DFT results

With r2SCAN+D4, we obtain for BiIrSe (space group P213) a magnetic moment of 0.0 μB per atom.
With DFT (r2SCAN), we obtain for monoclinic PaMnSi₂ (space group P2₁/m) a magnetic moment of 0.0 μB per atom.
Calculations on orthorhombic NaMnO₂ (sodium manganese(III) oxide) (space group Pnma) with r2SCAN+U yield a magnetic moment of 0.0 μB per atom.
With r2SCAN+rVV10, we obtain for rhombohedral CsSb₂O₃Br (space group R3m) a magnetic moment of 0.0 μB per atom.
With DFT (r2SCAN), we obtain for BaPbTi2O6 (space group Pmm2) a magnetic moment of 0.0 μB per atom.
With r2SCAN+U, we obtain for rhombohedral Mg₂FeOsO₆ (space group R3) a magnetic moment of 0.2 μB per atom.
With DFT (r2SCAN), we obtain for orthorhombic CaYRh (space group Pnma) a magnetic moment of 0.0 μB per atom.
Calculations on CaSiN2 (space group P212121) with DFT (r2SCAN) yield a magnetic moment of 0.0 μB per atom.